Compound  System  Theory  Remark  log10 of the equilibrium fractional coverage by the intact molecule at 250 °C, ignoring reactions
amorphous SiO₂ with 4.1 OH per 100 Å² of surface  (cyclopentadienyl)tris(dimethylamido)hafnium adsorbed on a full inhibitor layer of 2,2,6,6-tetramethyl-3,5-heptanedione (enol) (bound by Hthd + OH* → C11H19O2* + H2O; 1.4 per nm²), less one molecule per cell,, 1.45 nm² surface unit cell, gas-phase pressure of 10 Pa  transition-state theory on ωB97M-V//r²SCAN+rVV10  not checked against measurements; one patch of a glass that a learned potential made; the slab has a lower form; with estimated vibrations  -5.2